Computed values

Within DFT (PBEsol), the neutral nitrogen vacancy in Ta$_2$ZnN$_4$ [Fd$\bar{3}$m] (28-atom cell, from the pure elements) is found to have a defect formation energy of 2.71 eV.
The neutral tin vacancy in SnAuZr$_4$C$_2$ [P$\bar{6}$m2] (32-atom cell, from the pure elements) was studied in MACE-MPA-0 (machine-learned potential), where its defect formation energy equals 2.07 eV.
The neutral sulfur vacancy (site 3 of 4) in Pt$_2$SnS$_4$Se$_2$ [P3m1] (36-atom cell, from the pure elements) was studied in rVV10, where its defect formation energy equals 1.27 eV.
Within DFT-LDA, the neutral sulfur vacancy (site 4 of 4) in SnPb$_3$S$_4$ [Pm] (32-atom cell, from the pure elements) (remark: doubtful: it includes the strain energy of another functional's geometry) is found to have a defect formation energy of 2.46 eV.